SnP2O7 (#2) / r2SCAN+rVV10 / net spin moment 0.00 Bohr magnetons per atom